Calculated properties

According to r²SCAN, an In atom (bonded to 6 O; 3.33 Å from the defect) at interstitial H (charge -1; as a hydroxyl; nearest metals Zn at 2.4 Å, Ga at 2.4 Å, Zn at 2.7 Å, In at 3.1 Å and In at 3.3 Å) in amorphous InGaZnO4 (remark: not checked against measurements; a learned potential made the glass; metals trap two of the electrons, and in HSE06 such forms are almost never as stable as charge +1; includes a lasting rearrangement of the glass; without the cell's charged background, about 0.2 eV higher per unit of positive charge; with the core hole its sign may differ) has an initial-state In 1s binding-energy shift (relative to its element's mean in the defect-free film) of -0.14 eV and an initial-state In 1s binding-energy shift (relative to the same atom without the defect) of -0.12 eV.